rev-vdW-DF2 + harmonic transition-state theory gives near-surface diffusion of O deeper into Si/Ti-terminated Ti5Si3(0001) (most weakly bound atom of a 10.4 atoms/nm² O adlayer (5 per cell), the rest remaining adsorbed, from its most stable subsurface site within 2.15 Å of the surface to its most stable site at a depth of 2.15–4.3 Å) (remark: not checked against measurements) a log10 of the rate coefficient in 1/s at 200 °C of -11.2, a log10 of the rate coefficient in 1/s at 300 °C of -7.0 and a log10 of the rate coefficient in 1/s at 400 °C of -4.1.